Crystal  System  Method  Remark  Insertion energy of the intact molecule from the gas phase to a site beside the bond in the empty glass [eV]
amorphous-phase Na2Si2O5  reaction Na-O + H2 → Na-H + H-O of one molecule with one Na-O bond, at one 2.34 Å bond picked for a low transition state and for a low product, with the attacked Na bonded to 4 O, and the leaving O to 1 Si and 3 Na at angles of 101°, 104° and 135° to the bond  r2SCAN on r2SCAN+rVV10 geometries  not checked against measurements; a learned potential made the glass; the search is unsure in glasses with a metal  -0.05
amorphous Si30B8O72 (borosilicate glass, 4 B : 15 Si)  reaction Si-O + NH3 → Si-NH2 + H-O of one molecule with one Si-O bond, at one 1.62 Å bond picked for a low transition state, with the attacked Si bonded to 4 O, and the leaving O to 1 B and 1 Si at an angle of 126° to the bond  PBE0-D3(BJ) on r2SCAN+rVV10 geometries  not checked against measurements; the glass is a bond-switching model  -0.18
amorphous Si4O5N2  reaction Si-O + HBr → Si-Br + H-O of one molecule with one Si-O bond, at one 1.61 Å bond picked as typical, with the attacked Si bonded to 3 O and 1 N, and the leaving O to 2 Si at an angle of 149° to the bond  r2SCAN on r2SCAN+rVV10 geometries  not checked against measurements; a learned potential made the glass  1.89
densified SiO2 glass  reaction Si-O + NH3 → Si-NH2 + H-O of one molecule with one Si-O bond, at one 1.61 Å bond picked as typical, with the attacked Si bonded to 4 O, and the leaving O to 2 Si at an angle of 148° to the bond  rev-vdW-DF2 on r2SCAN+rVV10 geometries  not checked against measurements; the glass is a bond-switching model  -0.07
amorphous-phase TiSi2O6  reaction Si-O + H2O → Si-OH + H-O of one molecule with one Si-O bond, at one 1.61 Å bond picked as typical, with the attacked Si bonded to 4 O, and the leaving O to 2 Si at an angle of 155° to the bond  rev-vdW-DF2 on r2SCAN+rVV10 geometries  not checked against measurements; a learned potential made the glass; other bonds change too; the search is unsure in glasses with a metal  -0.45
organosilicate glass (SiCOH) with CH3/Si = 1 (Si22C22O33H66 model)  reaction Si-CH3 + H2S → Si-SH + CH4 of one molecule with one Si-CH3 bond, at one 1.85 Å bond picked for a low transition state, with the attacked Si bonded to 2 O and 2 C, and the leaving C to 3 H and 1 Si at angles of 111°, 111° and 113° to the bond  r2SCAN on r2SCAN+rVV10 geometries  not checked against measurements; the glass is a bond-switching model  -0.08
hydrogenated amorphous silicon (a-Si:H) containing 10% hydrogen (H12Si108 supercell)  reaction Si-H + CH3OH → Si-OCH3 + H2 of one molecule with one Si-H bond, at one 1.5 Å bond picked as typical, with the attacked Si bonded to H at 1.50, Si at 2.33, Si at 2.35 and Si at 2.48 Å, and the leaving H to 1 Si  r2SCAN on r2SCAN+rVV10 geometries  not checked against measurements; a learned potential made the glass; some cells of the glass have a lower form  0.18
amorphous-phase La2O3  reaction La-O + H2 → La-H + H-O of one molecule with one La-O bond, at one 2.31 Å bond picked as typical, with the attacked La bonded to 5 O, and the leaving O to 4 La at angles of 98°, 103° and 124° to the bond  r2SCAN on r2SCAN+rVV10 geometries  not checked against measurements; a learned potential made the glass; other bonds change too; the search is unsure in glasses with a metal  0.70
amorphous-phase HfSiO4  reaction Hf-O + H2S → Hf-SH + H-O of one molecule with one Hf-O bond, at one 2.09 Å bond picked for a low transition state, with the attacked Hf bonded to 6 O, and the leaving O to 3 Hf at angles of 97° and 151° to the bond  PBE0-D3(BJ) on r2SCAN+rVV10 geometries  not checked against measurements; a learned potential made the glass; the search is unsure in glasses with a metal  -1.10
amorphous GeS2  reaction S-S + HCl → S-Cl + H-S of one molecule with one S-S bond, at one 2.06 Å bond picked as typical, with the attacked S bonded to 1 S and 1 Ge, and the leaving S to 1 S and 1 Ge at an angle of 94° to the bond  r2SCAN on r2SCAN+rVV10 geometries  not checked against measurements; a learned potential made the glass  -0.14
a-SiOC (9 at.% C, H-free, Si42C10O64 supercell)  reaction Si-C + CH3OH → Si-OCH3 + H-C of one molecule with one Si-C bond, at one 2.05 Å bond picked for a low transition state, with the attacked Si bonded to 2 O and 2 C, and the leaving C to 4 Si at angles of 100°, 101° and 113° to the bond  r2SCAN+rVV10  not checked against measurements; the glass is a bond-switching model  -0.55
amorphous TiO2  reaction Ti-O + H2S → Ti-SH + H-O of one molecule with one Ti-O bond, at one 1.88 Å bond picked for a low transition state, with the attacked Ti bonded to 6 O, and the leaving O to 3 Ti at angles of 94° and 131° to the bond  r2SCAN on r2SCAN+rVV10 geometries  not checked against measurements; a learned potential made the glass; other bonds change too; the search is unsure in glasses with a metal; includes a lasting rearrangement of the glass  0.72
borophosphosilicate glass (BPSG) with 3 B and 2 P atoms per 14 Si atoms (Si28B6P4O75 cell)  reaction B-O + CH3OH → B-OCH3 + H-O of one molecule with one B-O bond, at one 1.35 Å bond picked for a low product, with the attacked B bonded to 3 O, and the leaving O to 1 B and 1 Si at an angle of 155° to the bond  r2SCAN on r2SCAN+rVV10 geometries  not checked against measurements; the glass is a bond-switching model  -0.35
amorphous-phase CaMgSi2O6  reaction Si-O + HF → Si-F + H-O of one molecule with one Si-O bond, at one 1.6 Å bond picked for a low transition state, with the attacked Si bonded to 4 O, and the leaving O to 1 Si and 2 Ca at angles of 94° and 134° to the bond  PBE0-D3(BJ) on r2SCAN+rVV10 geometries  not checked against measurements; a learned potential made the glass; other bonds change too; the search is unsure in glasses with a metal  -0.85
silicon-rich hydrogenated amorphous silicon nitride (SiN:H) with 13% H (modelled as Si52N56H16)  reaction Si-H + HBr → Si-Br + H2 of one molecule with one Si-H bond, at one 1.49 Å bond picked as typical, with the attacked Si bonded to 2 H and 2 N, and the leaving H to 1 Si  PBE0-D3(BJ) on r2SCAN+rVV10 geometries  not checked against measurements; the glass is a bond-switching model  0.81
amorphous SiBCN network in which 8% of the atoms are hydrogen (simulation cell Si28B24N54C8H10)  reaction B-N + HBr → B-Br + H-N of one molecule with one B-N bond, at one 1.44 Å bond picked as typical, with the attacked B bonded to 2 N and 1 C, and the leaving N to 2 B and 1 Si at angles of 98° and 129° to the bond  rev-vdW-DF2 on r2SCAN+rVV10 geometries  not checked against measurements; the glass is a bond-switching model; this glass's gap and easiest reactions may be those of defects  2.09
porous organosilicate glass (SiCOH) with a CH3:Si ratio of 2:3 (Si27C18O45H54 model)  reaction Si-CH3 + HBr → Si-Br + CH4 of one molecule with one Si-CH3 bond, at one 1.84 Å bond picked as typical, with the attacked Si bonded to 3 O and 1 C, and the leaving C to 3 H and 1 Si at angles of 110°, 111° and 111° to the bond  r2SCAN+rVV10  not checked against measurements; the glass is a bond-switching model  -0.38
low-k organosilicate glass (SiCOH) with a 1:3 CH3:Si ratio (Si30C10O55H30 supercell)  reaction Si-CH3 + CH3OH → Si-OCH3 + CH4 of one molecule with one Si-CH3 bond, at one 1.83 Å bond picked for a low transition state, with the attacked Si bonded to 3 O and 1 C, and the leaving C to 3 H and 1 Si at angles of 108°, 112° and 113° to the bond  rev-vdW-DF2 on r2SCAN+rVV10 geometries  not checked against measurements; the glass is a bond-switching model  -0.47
amorphous-phase Ta3N5  reaction Ta-N + NH3 → Ta-NH2 + H-N of one molecule with one Ta-N bond, at one 2.04 Å bond picked as typical, with the attacked Ta bonded to 6 N, and the leaving N to 4 Ta at angles of 99°, 112° and 127° to the bond  rev-vdW-DF2 on r2SCAN+rVV10 geometries  not checked against measurements; a learned potential made the glass; other bonds change too; the search is unsure in glasses with a metal  -0.66
amorphous-phase ZnSnO3  reaction Zn-O + NH3 → Zn-NH2 + H-O of one molecule with one Zn-O bond, at one 1.96 Å bond picked for a low product, with the attacked Zn bonded to 4 O, and the leaving O to 3 Zn and 1 Sn at angles of 98°, 109° and 148° to the bond  r2SCAN+rVV10  not checked against measurements; a learned potential made the glass; other bonds change too; the search is unsure in glasses with a metal; includes a lasting rearrangement of the glass  0.51